Relaxed structures from a DFT study of interstitial O near the interface of SiO2 on 4H-SiC(1-100)

They can include metastable forms and reference structures, such as a clean host or a free molecule. Learned potentials proposed many of the starting structures, and made any amorphous part.

A periodic cell (C80H4O70Si112, charge -1, net moment 1 μB), relaxed in r2SCAN:
266
Lattice="12.3112 0 0 0 10.0772 0 -0.1149 0.7693 25.09" pbc="T T T"
Si 10.874 5.112 0.012
Si 4.562 5.243 0.165
C 7.751 6.997 0.22
C 1.508 7.156 0.247
C 4.626 7.161 0.152
H 3.054 10.008 0.18
Si 1.487 5.261 0.327
C 10.748 6.976 0.358
Si 9.214 2.849 1.048
C 6.145 4.544 1.008
Si 6.14 2.663 1.122
Si 3.046 2.758 1.127
Si 3.075 7.74 1.129
Si 6.183 7.739 1.067
Si 12.292 2.627 1.155
C 12.275 4.51 1.158
C 3.059 4.652 1.188
Si 9.222 7.637 1.237
Si 12.28 7.733 1.17
C 9.206 9.535 1.207
C 3.061 9.609 1.203
C 6.188 9.627 1.165
C 12.247 9.613 1.198
O 9.207 4.362 1.923
Si 1.51 0.176 2.039
Si 4.616 0.186 2.019
C 1.542 2.069 2.029
C 4.577 2.084 1.999
C 7.679 2.106 2.031
C 10.739 2.091 2.041
Si 7.699 0.194 2.072
Si 10.721 0.185 2.079
Si 3.066 5.234 2.948
Si 6.165 5.205 2.865
Si 12.265 5.189 2.943
C 3.07 7.124 2.924
C 6.166 7.106 2.87
C 12.289 7.093 2.943
C 9.222 7.077 3.023
Si 9.216 5.226 3.238
Si 1.524 2.699 3.811
Si 4.594 2.701 3.79
Si 7.676 2.714 3.808
Si 10.752 2.707 3.818
C 1.52 4.591 3.838
C 4.615 4.593 3.801
Si 1.522 7.736 3.819
Si 4.619 7.741 3.787
Si 7.671 7.742 3.834
C 1.514 9.624 3.827
C 4.611 9.631 3.811
C 7.616 4.604 3.934
Si 10.768 7.739 3.857
C 7.682 9.631 3.851
C 10.751 9.627 3.86
C 10.801 4.596 3.963
Si -0.017 0.186 4.723
Si 3.062 0.179 4.697
Si 6.139 0.19 4.708
Si 9.217 0.192 4.734
C -0.016 2.079 4.717
C 3.061 2.077 4.702
C 6.131 2.079 4.695
C 9.215 2.087 4.725
Si 1.516 5.223 5.619
Si 4.605 5.223 5.585
C 1.52 7.119 5.616
C 4.61 7.122 5.585
C 7.673 7.129 5.626
C 10.764 7.126 5.646
Si 7.639 5.234 5.666
Si 10.784 5.232 5.684
Si -0.021 2.708 6.491
Si 3.055 2.705 6.471
Si 6.134 2.705 6.464
Si 9.22 2.716 6.497
C 3.065 4.596 6.502
C 6.108 4.593 6.521
C 9.216 4.607 6.532
Si 3.068 7.741 6.485
Si -0.015 7.751 6.519
Si 6.138 7.753 6.491
Si 9.218 7.755 6.511
C -0.017 9.637 6.51
C 3.058 9.631 6.487
C 6.139 9.639 6.493
C 9.222 9.642 6.516
C -0.005 4.597 6.559
C 4.597 2.081 7.342
C 1.511 2.083 7.372
C 7.673 2.088 7.369
C 10.761 2.096 7.411
Si 1.519 10.267 7.38
Si 4.597 10.264 7.361
Si 7.68 10.272 7.379
Si 10.761 10.275 7.401
Si -0.027 5.232 8.319
Si 3.063 5.227 8.292
Si 6.118 5.231 8.27
Si 9.215 5.237 8.297
C -0.026 7.126 8.313
C 3.069 7.122 8.283
C 6.148 7.124 8.268
C 9.218 7.131 8.294
Si 1.499 2.704 9.139
Si 4.6 2.711 9.092
Si 7.67 2.717 9.135
C 7.659 4.605 9.131
C 4.603 9.624 9.136
Si 10.76 2.723 9.198
C 1.508 4.594 9.181
C 4.608 4.6 9.199
C 10.738 4.615 9.243
Si 4.626 7.74 9.157
Si 1.524 7.751 9.169
Si 7.681 7.758 9.168
Si 10.74 7.758 9.2
C 1.511 9.637 9.168
C 7.686 9.643 9.159
C 10.763 9.647 9.187
C 3.062 2.055 9.933
C 6.116 2.08 9.979
C 9.203 2.091 10.04
Si 3.069 10.236 10.018
Si 6.134 10.273 10.007
C -0.006 2.107 10.123
Si -0.017 10.28 10.089
Si 9.222 10.284 10.056
Si 1.496 5.245 10.94
Si 7.651 5.246 10.873
C 4.667 7.123 10.949
Si 4.649 5.229 11.005
Si 10.725 5.268 11.044
C 1.527 7.136 10.953
C 7.685 7.145 10.958
C 10.718 7.161 11.015
Si 3.044 2.711 11.628
Si 6.073 2.688 11.731
Si 9.214 2.699 11.811
C 3.04 4.598 11.775
C 9.125 4.576 11.806
Si 3.116 7.708 11.794
Si -0.023 7.774 11.826
Si 6.176 7.812 11.845
C 3.08 9.579 11.806
C 6.141 9.686 11.779
C 9.224 9.705 11.85
Si -0.008 2.766 11.937
C 6.209 4.561 11.886
C -0.035 4.66 11.947
Si 9.181 7.828 11.89
C -0.017 9.637 11.887
C 4.521 2.1 12.614
C 1.617 2.061 12.66
C 7.608 2.128 12.652
C 10.741 2.1 12.728
Si 1.568 10.236 12.683
Si 4.595 10.287 12.668
Si 7.653 10.34 12.686
Si 10.766 10.305 12.793
O 8.696 4.951 13.182
O 3.287 6.938 13.253
O 12.247 7.116 13.333
Si 2.993 5.347 13.476
O 6.382 7.502 13.476
O 8.977 7.573 13.525
Si 7.151 4.457 13.552
Si 0.088 5.515 13.629
H 10.675 2.485 13.756
O 7.309 2.842 13.91
O 2.124 2.525 13.967
Si 3.767 2.785 14.145
H 4.625 9.829 14.074
O 1.566 5.26 14.222
O 1.7 9.724 14.21
O 7.612 9.73 14.202
Si 7.655 8.1 14.346
O 4.005 4.413 14.352
O 10.822 9.842 14.366
O 11.378 5.083 14.801
O 6.638 5.129 14.898
O 4.196 2.101 15.52
O 2.781 7.779 15.74
Si 1.742 9.028 15.658
O 7.639 7.82 15.938
Si 11.177 9.435 15.895
O 0.223 8.542 15.975
Si 11.299 4.707 16.372
Si 6.08 5.198 16.411
O 10.969 3.126 16.489
O 5.048 6.451 16.473
O 9.942 8.699 16.594
O 2.257 10.16 16.709
O 11.496 0.646 16.797
Si 4.162 2.876 16.944
Si 3.954 7.563 16.852
O 5.448 3.827 16.996
O 10.079 5.509 17.04
O 2.912 3.891 17.101
O 4.579 9.065 17.138
O 0.407 4.96 17.153
Si 8.494 8.385 17.236
O 7.377 5.319 17.318
Si 11.659 2.057 17.492
O 0.898 2.453 17.726
Si 3.525 10.196 17.727
Si 1.491 3.957 17.855
O 7.76 9.686 17.919
O 4.123 1.611 17.964
Si 8.784 5.583 18.014
O 3.181 7.133 18.214
O 8.676 7.191 18.348
O 10.996 2.138 18.952
O 8.931 4.404 19.128
O 3.031 9.641 19.166
O 1.763 4.356 19.392
Si 3.217 8.068 19.546
Si 7.974 10.264 19.459
O 9.534 9.821 19.624
O 7.858 1.847 19.711
O 4.704 7.896 20.124
Si 8.52 3.297 20.282
O 1.979 7.628 20.448
O 11.601 8.16 20.398
O 6.918 9.42 20.404
Si 11.219 2.174 20.561
Si 10.584 9.389 20.778
Si 1.163 4.342 20.899
O 0.152 3.085 21.026
O 6.885 6.756 20.967
Si 6.044 8.144 20.984
O 11.456 0.654 21.08
O 9.84 2.825 21.1
O 0.339 5.736 21.088
Si 0.531 7.348 21.104
O 7.67 4.234 21.327
O 2.409 4.126 21.945
O 9.559 8.987 21.947
Si 7.626 5.731 22.005
O 9.085 6.45 22.288
O 5.502 8.332 22.489
O 0.587 7.901 22.603
Si 9.278 7.88 23.068
O 2.95 8.901 23.1
O 6.863 5.696 23.436
Si 2.746 4.477 23.497
Si 4.491 8.889 23.607
O 4.089 5.387 23.749
Si 1.424 8.768 23.662
O 0.816 10.291 23.702
O 4.96 10.459 23.745
O 7.641 0.768 23.845
H 11.413 5.836 23.782
O 10.525 0.742 23.888
O 1.479 5.399 23.914
O 7.943 8.253 23.936
O 10.55 8.14 24.039
Si 9.079 1.02 24.609
Si 11.993 1.001 24.568
Si 6.191 1.067 24.552
O 2.866 3.228 24.567
O 5.987 2.68 24.732
O -0.092 2.623 24.758
O 9.082 2.584 24.84
C 9.124 5.068 24.884
Si 7.48 5.882 24.972

A periodic cell (C80H4O70Si112, charge -2), relaxed in r2SCAN:
266
Lattice="12.3112 0 0 0 10.0772 0 -0.1149 0.7693 25.09" pbc="T T T"
Si 7.612 5.186 0.131
C 4.601 7.182 0.136
Si 4.535 5.269 0.168
C 7.74 7.088 0.193
C 1.503 7.172 0.223
H 3.04 10.032 0.168
Si 10.773 5.159 0.282
Si 1.476 5.283 0.312
C 10.756 7.049 0.354
C 9.153 4.599 0.925
C 6.075 4.576 1.035
Si 6.153 7.777 1.042
Si 0.005 2.633 1.137
Si 6.084 2.674 1.109
Si 3.032 2.782 1.129
Si 3.06 7.761 1.121
C 6.15 9.639 1.137
C 12.302 4.537 1.171
C 3.037 4.676 1.174
Si 9.215 7.749 1.198
Si 12.293 7.761 1.165
C 3.048 9.628 1.19
C 9.197 9.64 1.171
C 12.259 9.618 1.171
Si 9.189 2.734 1.275
Si 1.503 0.199 2.032
Si 4.597 0.21 2.013
C 7.548 2.018 2
C 10.838 2.005 2.007
C 1.546 2.09 2.025
C 4.543 2.106 1.997
Si 7.651 0.179 2.068
Si 10.746 0.17 2.077
C 6.135 7.138 2.837
O 9.206 3.388 2.921
Si 9.184 5.138 2.896
Si 6.092 5.242 2.873
Si 3.048 5.252 2.943
C -0.008 7.122 2.925
C 3.057 7.145 2.911
C 9.21 7.103 2.939
Si -0.004 5.224 2.952
Si 1.502 2.713 3.813
Si 4.59 2.717 3.793
Si 7.737 2.759 3.758
Si 10.664 2.757 3.767
C 1.532 4.605 3.837
C 4.573 4.609 3.799
C 7.543 4.696 3.845
Si 7.675 7.732 3.795
Si 10.743 7.727 3.821
Si 1.514 7.764 3.809
Si 4.608 7.77 3.769
C 1.505 9.649 3.819
C 7.669 9.618 3.84
C 10.743 9.613 3.849
C 4.598 9.655 3.801
C 10.837 4.692 3.876
Si 3.051 0.202 4.687
Si 6.138 0.216 4.691
Si 9.207 0.17 4.74
Si 12.273 0.213 4.706
C 3.048 2.094 4.697
C 6.131 2.099 4.679
C 12.272 2.099 4.701
C 9.206 2.011 4.807
Si 1.506 5.234 5.607
Si 4.593 5.234 5.572
Si 7.641 5.253 5.583
Si 10.76 5.252 5.604
C 1.511 7.132 5.604
C 4.601 7.136 5.568
C 7.67 7.141 5.602
C 10.747 7.139 5.624
Si 6.133 2.713 6.435
Si 3.044 2.715 6.461
Si 9.21 2.701 6.496
Si 12.271 2.715 6.462
C -0.03 4.607 6.521
C 3.054 4.608 6.497
C 6.112 4.603 6.482
C 9.205 4.604 6.481
Si 3.06 7.753 6.468
Si 6.138 7.763 6.463
Si 9.208 7.751 6.495
Si 12.278 7.76 6.493
C -0.028 9.645 6.498
C 3.048 9.642 6.478
C 6.131 9.647 6.48
C 9.213 9.62 6.523
C 4.59 2.091 7.33
Si 4.592 10.275 7.343
C 1.498 2.093 7.361
C 7.657 2.089 7.372
C 10.758 2.097 7.416
Si 1.506 10.277 7.363
Si 7.673 10.274 7.364
Si 10.749 10.276 7.388
Si 6.119 5.232 8.232
C 6.142 7.127 8.248
Si 3.055 5.232 8.275
Si 9.207 5.23 8.252
Si 12.267 5.233 8.282
C -0.036 7.129 8.294
C 3.061 7.128 8.27
C 9.21 7.121 8.282
Si 1.488 2.707 9.121
Si 4.594 2.714 9.074
Si 7.658 2.715 9.12
C 7.653 4.603 9.107
Si 4.621 7.743 9.135
Si 1.513 7.754 9.147
Si 7.675 7.755 9.148
C 4.595 9.627 9.124
Si 10.754 2.722 9.184
C 1.494 4.598 9.162
C 4.606 4.603 9.179
C 10.728 4.613 9.221
Si 10.73 7.755 9.18
C 1.502 9.64 9.157
C 7.678 9.641 9.152
C 10.756 9.645 9.182
C 3.053 2.057 9.92
C 6.105 2.079 9.971
C 9.194 2.089 10.031
Si 3.06 10.237 10.002
Si 6.127 10.272 9.992
Si 9.215 10.282 10.042
C -0.012 2.107 10.119
Si -0.024 10.28 10.078
Si 7.647 5.243 10.844
Si 1.485 5.244 10.917
C 1.518 7.136 10.938
C 4.662 7.123 10.934
C 7.678 7.142 10.945
Si 4.646 5.229 10.979
Si 10.716 5.266 11.016
C 10.712 7.159 11.003
Si 3.035 2.708 11.611
Si 6.066 2.685 11.714
Si 9.207 2.695 11.794
C 3.033 4.596 11.756
C 9.12 4.572 11.784
Si 3.109 7.706 11.776
Si -0.03 7.772 11.811
Si 6.171 7.809 11.83
C 3.072 9.578 11.798
C 6.135 9.684 11.769
C 9.218 9.702 11.843
Si -0.016 2.763 11.925
C 6.205 4.559 11.867
C -0.046 4.659 11.935
Si 9.175 7.824 11.875
C -0.022 9.635 11.885
C 4.514 2.099 12.6
C 7.601 2.126 12.639
C 1.61 2.06 12.653
C 10.733 2.097 12.722
Si 1.564 10.233 12.68
Si 4.588 10.285 12.653
Si 7.646 10.337 12.673
Si 10.759 10.301 12.785
O 8.697 4.95 13.162
O 3.278 6.935 13.238
O 12.243 7.115 13.321
Si 7.151 4.455 13.523
Si 2.987 5.343 13.453
O 6.377 7.503 13.468
O 8.973 7.571 13.516
Si 0.082 5.515 13.611
H 10.664 2.485 13.747
O 7.307 2.843 13.897
O 2.119 2.524 13.961
Si 3.762 2.782 14.125
H 4.619 9.831 14.061
O 1.561 5.255 14.206
O 1.708 9.733 14.219
O 7.607 9.729 14.195
O 3.998 4.411 14.339
Si 7.652 8.099 14.334
O 10.817 9.837 14.365
O 11.381 5.098 14.803
O 6.644 5.127 14.872
O 4.196 2.088 15.497
O 2.786 7.761 15.733
Si 1.749 9.015 15.656
O 7.643 7.818 15.931
Si 11.179 9.421 15.888
O 0.228 8.53 15.967
Si 11.32 4.695 16.365
Si 6.097 5.177 16.385
O 11.002 3.109 16.46
O 5.066 6.429 16.455
O 9.95 8.681 16.601
O 2.267 10.117 16.742
O 11.505 0.627 16.798
Si 3.975 7.545 16.827
Si 4.181 2.855 16.921
O 5.469 3.804 16.971
O 2.936 3.875 17.088
O 0.43 4.942 17.145
O 10.104 5.471 17.074
O 4.609 9.046 17.098
Si 8.497 8.363 17.237
O 7.4 5.289 17.287
Si 11.683 2.045 17.474
O 0.924 2.435 17.707
Si 3.567 10.166 17.723
Si 1.517 3.94 17.841
O 4.151 1.59 17.942
O 7.766 9.655 17.945
Si 8.789 5.549 18.019
O 3.225 7.118 18.203
O 8.672 7.16 18.345
O 11.021 2.152 18.933
O 8.902 4.372 19.143
O 3.148 9.606 19.185
O 1.801 4.337 19.376
Si 8.008 10.218 19.489
Si 3.308 8.025 19.552
O 9.582 9.802 19.6
O 7.882 1.803 19.761
O 4.803 7.798 20.103
Si 8.548 3.264 20.317
O 11.676 8.159 20.339
O 6.987 9.34 20.445
Si 11.266 2.163 20.541
O 2.061 7.601 20.453
Si 10.65 9.373 20.742
Si 1.198 4.341 20.883
O 0.192 3.08 21.005
O 0.369 5.734 21.045
Si 6.094 8.076 21.041
O 11.519 10.717 21.034
O 9.89 2.799 21.098
O 6.934 6.691 21.148
Si 0.59 7.343 21.075
O 7.754 4.199 21.405
O 2.431 4.144 21.937
O 9.633 8.971 21.914
Si 7.756 5.674 22.138
O 9.202 6.435 22.345
O 5.466 8.309 22.497
O 0.609 7.895 22.57
Si 9.343 7.905 23.073
O 2.933 8.952 23.084
Si 2.741 4.506 23.499
O 7.18 5.529 23.641
Si 1.409 8.786 23.648
Si 4.47 8.912 23.607
O 4.087 5.421 23.735
O 0.766 10.294 23.657
O 4.981 10.47 23.699
O 7.648 0.914 23.856
O 10.499 0.888 23.883
O 1.454 5.42 23.891
O 7.964 8.265 23.881
H 10.878 5.567 23.957
O 10.626 8.166 24.023
Si 6.166 1.116 24.544
Si 11.992 1.04 24.558
Si 9.074 1.232 24.618
O 2.861 3.259 24.562
O -0.025 2.651 24.725
O 5.893 2.719 24.701
O 9.081 2.838 24.824

A periodic cell (C80H4O70Si112, charge -1, net moment 1 μB), relaxed in r2SCAN:
266
Lattice="12.3112 0 0 0 10.0772 0 -0.1149 0.7693 25.09" pbc="T T T"
Si 10.944 5.108 0.04
Si 7.726 5.099 0.098
Si 4.589 5.235 0.148
C 4.641 7.158 0.148
C 7.789 7.018 0.171
C 1.522 7.157 0.242
H 3.068 10.009 0.172
Si 1.525 5.264 0.314
C 10.766 6.97 0.377
Si 9.245 2.657 0.979
C 6.114 4.536 1.012
Si 0.008 2.628 1.134
Si 6.139 2.678 1.105
Si 3.064 2.763 1.116
Si 3.093 7.739 1.121
Si 6.212 7.726 1.051
C 0.021 4.508 1.15
C 3.079 4.655 1.176
Si 9.23 7.635 1.249
Si 12.296 7.734 1.169
C 9.221 9.541 1.192
C 3.074 9.608 1.195
C 6.2 9.626 1.161
C 12.26 9.615 1.188
O 8.539 5.101 1.714
Si 1.525 0.176 2.03
Si 4.627 0.184 2.014
C 1.555 2.068 2.016
C 4.59 2.08 1.994
C 7.71 2.123 2.017
C 10.747 2.084 2.018
Si 7.709 0.188 2.066
Si 10.736 0.17 2.07
Si 3.07 5.239 2.936
Si 6.17 5.194 2.86
Si 12.268 5.199 2.914
C 3.077 7.128 2.917
C 6.182 7.104 2.866
C 12.294 7.102 2.943
C 9.237 7.181 3.076
Si 9.114 5.334 3.164
Si 1.527 2.709 3.796
Si 4.594 2.71 3.782
Si 7.685 2.72 3.812
Si 10.734 2.709 3.79
C 1.513 4.598 3.823
C 4.607 4.598 3.802
C 10.718 4.601 3.816
Si 1.53 7.741 3.813
Si 4.63 7.74 3.778
Si 7.669 7.771 3.847
C 1.518 9.631 3.819
C 4.615 9.631 3.806
Si 10.783 7.775 3.868
C 7.678 9.655 3.851
C 10.766 9.653 3.856
C 7.613 4.586 3.963
Si -0.01 0.204 4.712
Si 3.066 0.183 4.688
Si 6.135 0.201 4.704
Si 9.221 0.197 4.73
C -0.023 2.099 4.691
C 3.059 2.081 4.691
C 6.131 2.086 4.684
C 9.22 2.087 4.717
Si 1.511 5.228 5.6
Si 4.597 5.226 5.58
Si 10.748 5.234 5.609
C 1.521 7.123 5.607
C 4.608 7.125 5.58
C 7.665 7.131 5.63
C 10.765 7.128 5.636
Si 7.63 5.231 5.673
Si -0.029 2.715 6.47
Si 3.05 2.71 6.46
Si 6.13 2.711 6.455
Si 9.218 2.718 6.488
C 3.054 4.6 6.494
C 6.096 4.596 6.522
C 9.214 4.609 6.514
C 12.277 4.603 6.502
Si 3.067 7.745 6.478
Si -0.015 7.752 6.509
Si 6.133 7.756 6.489
Si 9.215 7.754 6.503
C -0.019 9.642 6.497
C 3.056 9.635 6.479
C 6.136 9.643 6.487
C 9.223 9.642 6.508
C 4.592 2.084 7.331
C 1.502 2.087 7.355
C 7.671 2.091 7.357
C 10.759 2.098 7.399
Si 1.516 10.27 7.371
Si 4.594 10.267 7.354
Si 7.678 10.274 7.371
Si 10.761 10.276 7.393
Si 3.055 5.229 8.281
Si 6.11 5.233 8.266
Si 9.215 5.239 8.283
Si 12.267 5.235 8.285
C -0.029 7.128 8.3
C 3.065 7.124 8.275
C 6.142 7.127 8.266
C 9.216 7.132 8.286
Si 1.491 2.705 9.125
Si 4.595 2.713 9.083
Si 7.667 2.718 9.124
C 7.657 4.606 9.117
C 4.599 9.625 9.129
Si 10.757 2.723 9.187
C 1.492 4.596 9.158
C 4.6 4.601 9.193
C 10.735 4.615 9.227
Si 4.621 7.741 9.152
Si 1.52 7.751 9.159
Si 7.677 7.758 9.161
Si 10.737 7.759 9.191
C 1.507 9.638 9.159
C 7.684 9.644 9.151
C 10.761 9.648 9.18
C 3.054 2.056 9.921
C 6.112 2.08 9.967
C 9.2 2.091 10.029
Si 3.063 10.236 10.012
Si 6.131 10.273 9.998
Si 9.22 10.284 10.049
C -0.01 2.107 10.114
Si -0.019 10.28 10.084
Si 1.485 5.244 10.924
Si 7.648 5.245 10.86
C 1.521 7.135 10.943
C 4.662 7.122 10.944
Si 4.643 5.228 10.997
Si 10.721 5.267 11.03
C 7.682 7.144 10.95
C 10.715 7.16 11.005
Si 3.036 2.709 11.617
Si 6.069 2.686 11.719
Si 9.211 2.697 11.8
C 3.03 4.596 11.761
C 9.122 4.573 11.792
Si 3.11 7.706 11.787
Si -0.027 7.772 11.819
Si 6.173 7.81 11.839
C 3.075 9.578 11.801
C 6.139 9.685 11.77
C 9.222 9.704 11.843
Si -0.013 2.764 11.93
C 6.206 4.559 11.874
C -0.043 4.659 11.94
Si 9.178 7.826 11.883
C -0.018 9.635 11.885
C 4.516 2.099 12.6
C 7.605 2.125 12.64
C 1.612 2.058 12.653
C 10.737 2.097 12.721
Si 1.567 10.232 12.686
Si 4.592 10.286 12.659
Si 7.65 10.337 12.679
Si 10.763 10.302 12.792
O 8.697 4.95 13.167
O 3.277 6.934 13.244
O 12.242 7.113 13.325
Si 7.151 4.455 13.538
Si 2.984 5.343 13.465
O 6.38 7.502 13.471
O 8.974 7.572 13.518
Si 0.079 5.513 13.626
H 10.67 2.486 13.747
O 7.309 2.84 13.897
O 2.121 2.526 13.958
Si 3.764 2.782 14.133
H 4.625 9.83 14.065
O 1.559 5.255 14.214
O 1.711 9.726 14.218
O 7.61 9.729 14.196
O 4.001 4.41 14.338
Si 7.653 8.098 14.343
O 10.821 9.837 14.365
O 11.373 5.09 14.806
O 6.642 5.126 14.884
O 4.197 2.089 15.502
O 2.787 7.761 15.737
Si 1.75 9.014 15.662
O 7.64 7.817 15.935
Si 11.179 9.419 15.893
O 0.228 8.529 15.965
Si 11.309 4.692 16.374
Si 6.093 5.18 16.401
O 10.99 3.106 16.47
O 5.059 6.43 16.465
O 9.948 8.674 16.591
O 2.265 10.125 16.736
O 11.499 0.625 16.802
Si 3.967 7.545 16.842
Si 4.176 2.856 16.93
O 5.463 3.805 16.978
O 2.929 3.873 17.09
O 0.423 4.941 17.144
O 10.095 5.474 17.076
O 4.6 9.045 17.115
Si 8.498 8.366 17.24
O 7.395 5.294 17.301
Si 11.674 2.042 17.483
O 0.915 2.433 17.71
Si 3.555 10.169 17.73
Si 1.508 3.937 17.843
O 4.144 1.591 17.949
O 7.774 9.667 17.935
Si 8.786 5.556 18.031
O 3.207 7.119 18.212
O 8.673 7.168 18.349
O 11.015 2.141 18.944
O 8.903 4.384 19.157
O 3.114 9.612 19.186
O 1.784 4.334 19.379
Si 8.003 10.232 19.479
Si 3.286 8.033 19.557
O 9.571 9.802 19.616
O 7.877 1.813 19.751
O 4.779 7.82 20.111
Si 8.53 3.273 20.323
O 11.668 8.154 20.355
O 6.972 9.361 20.427
O 2.048 7.606 20.471
Si 11.247 2.159 20.552
Si 10.635 9.364 20.754
Si 1.189 4.33 20.887
O 0.177 3.074 21.021
Si 6.093 8.089 21.016
O 9.872 2.801 21.108
O 0.374 5.728 21.074
O 6.935 6.706 21.087
Si 0.58 7.339 21.089
O 11.495 10.714 21.061
O 7.709 4.191 21.402
O 2.434 4.116 21.933
O 9.624 8.932 21.924
Si 7.677 5.674 22.131
O 9.152 6.392 22.369
O 5.497 8.329 22.49
O 0.594 7.899 22.589
Si 9.306 7.862 23.07
O 2.956 8.893 23.095
Si 2.772 4.48 23.481
O 7 5.617 23.589
Si 4.495 8.885 23.608
O 4.114 5.388 23.727
Si 1.433 8.762 23.653
O 0.831 10.289 23.694
O 4.951 10.459 23.747
O 7.627 0.731 23.821
H 11.421 5.845 23.782
O 1.505 5.406 23.898
O 7.951 8.271 23.89
O 10.542 10.786 23.865
O 10.556 8.144 24.065
Si 6.19 1.058 24.544
Si 9.079 0.949 24.561
Si 12.003 0.99 24.553
O 2.883 3.232 24.557
O 9.072 2.533 24.724
O -0.095 2.617 24.742
O 6.004 2.672 24.727
C 9.261 4.965 25.082
